DFT results

TaMoGe2Si2 (space group I41md) / MACE-MPA-0 (machine-learned potential) / mean atomic volume: 14.8 Å^3/atom
Cd₃ZnSe₄ (cadmium zinc selenide) (space group P3m1, #156) / PBEsol / mean atomic volume: 26.7 Å^3/atom
Si₂CGe (space group P4̄m2, #115), neutral Si antisite on the C site, 32-atom supercell / PBEsol / mean outward relaxation of the nearest neighbours around the defect: 0.342 Å / maximum change in position of a host atom: 0.344 Å
Ga2AsSb (space group P3m1), (11-20) surface, 4.2 Å film / HSE06 / ionization potential: 5.69 eV